Computed values

At the PBEsol ΔSCF on r²SCAN+rVV10 geometries level, a surface Hf atom (bonded to 4 O, 2 F and H, and to B of the adsorbate; 1.0 Å below the adsorbate-free surface's top heavy atom) beside reacted B2H6 (rearranged) on fluorinated monoclinic HfO₂(001) with 7.6 × 10¹⁴ bridging F atoms/cm² (adsorbate coverage of 0.95 per nm²) (remark: its lab check passed, but had no case like this; one of several forms of this termination; the surface is metastable, as it has a lower form; its calibration, in a metal, may not carry over; other products may be lower; less sure for a transition metal in a compound) shows a core-level Hf 4f7/2 binding energy (from the vacuum level of the adsorbate-free surface, calibrated to one measured line) of 22.61 eV.